First-principles data

Within r²SCAN, ScTi63 (Fmm2) is found to have an atomic volume of 17.4 Å³ per atom.

Ga2Ca3P4 (C2/c, monoclinic) was studied in HSE, where its theoretical VBM–CBM gap equals 1.71 eV.

an AuLa(210) slab (Pnma, orthorhombic) was studied in r²SCAN, where its E_vac − E_F equals 2.94 eV.

BiPd12Y3 (P4/mmm, tetragonal) was studied in r²SCAN, where its magnetic moment equals 0.00 μB per atom.

Interstitial N (N_i) in Zr4HfN (C2/c, monoclinic) was studied in r²SCAN, where its binding energy for single-N insertion equals 4.19 eV, its excess volume of the cell with one added N atom over the pristine cell equals 1.9 Å3 and its change in total magnetic moment of the cell on adding one N atom equals 0.00 Bohr magnetons.

Within r²SCAN, Zr2Ge3 (Fmmm, orthorhombic) is found to have a magnetic moment of 0.00 μB per atom.

Within r²SCAN, Pd4SiSb (Pnma, orthorhombic) is found to have a bulk modulus K of 116 GPa.

Rh4SnSb (Pmc21) was studied in RPBE, where its ΔE_H (RPBE) equals -0.56 eV, its E_ads of OH (RPBE) equals 0.40 eV and its RPBE adsorption energy of H relative to that of OH equals -0.95 eV.